Co2 Ti2 Zn1 (No. 127) | r2SCAN | unscreened Drude plasma energy: 2.88 eV | lowest principal unscreened plasma frequency: 2.83 eV | ħω of the lowest plasmon: 14.86 eV | solar-weighted absorptance of an optically thick sample: 42 % | VLT (10 nm film): 18 % | energy width ΔE of the hyperbolic window: 0.00 eV
Ba1 Ca2 Zn1 (No. 139) | r2SCAN | unscreened Drude plasma energy: 2.36 eV | ħω of the lowest plasmon: 8.45 eV | quasi-static Q_LSPR (−ε_1/ε_2) at 633 nm: 1.3 | solar-weighted absorptance of an optically thick sample: 35 % | VLT (10 nm film): 55 % | energy width ΔE of the hyperbolic window: 0.00 eV
Ag1 Zr2 (No. 12) | r2SCAN | unscreened Drude plasma energy: 3.15 eV | lowest principal unscreened plasma frequency: 2.70 eV | ħω of the lowest plasmon: 13.73 eV | quasi-static Q_LSPR (−ε_1/ε_2) at 633 nm: 0.01 | solar-weighted absorptance of an optically thick sample: 40 % | VLT (10 nm film): 19 %
Cu1 Pd3 Sb4 Sr2 (No. 115) | r2SCAN | unscreened Drude plasma energy: 4.20 eV | lowest principal unscreened plasma frequency: 3.46 eV | ħω of the lowest plasmon: 13.25 eV | quasi-static Q_LSPR (−ε_1/ε_2) at 633 nm: 0.71 | solar-weighted absorptance of an optically thick sample: 42 % | VLT (10 nm film): 58 %
B4 Ce1 Ru4 (No. 142) | r2SCAN | unscreened Drude plasma energy: 1.19 eV | lowest principal unscreened plasma frequency: 1.09 eV | ħω of the lowest plasmon: 20.13 eV | solar-weighted absorptance of an optically thick sample: 41 % | VLT (10 nm film): 15 % | energy width ΔE of the hyperbolic window: 0.00 eV
B2 La5 N4 O2 (No. 12) | r2SCAN | unscreened Drude plasma energy: 2.75 eV | lowest principal unscreened plasma frequency: 1.85 eV | ħω of the lowest plasmon: 1.98 eV | optical transparency window width ΔE above the plasmon: 0.00 eV | solar-weighted absorptance of an optically thick sample: 61 % | VLT (10 nm film): 78 %
Ge1 Sb2 Ti5 (No. 140) | r2SCAN | unscreened Drude plasma energy: 2.39 eV | lowest principal unscreened plasma frequency: 1.93 eV | ħω of the lowest plasmon: 18.74 eV | solar-weighted absorptance of an optically thick sample: 47 % | VLT (10 nm film): 32 % | energy width ΔE of the hyperbolic window: 0.00 eV
Ho3 Pt4 (No. 148) | r2SCAN | unscreened Drude plasma energy: 2.99 eV | lowest principal unscreened plasma frequency: 2.84 eV | ħω of the lowest plasmon: 12.79 eV | quasi-static Q_LSPR (−ε_1/ε_2) at 633 nm: 0.03 | solar-weighted absorptance of an optically thick sample: 42 % | VLT (10 nm film): 23 %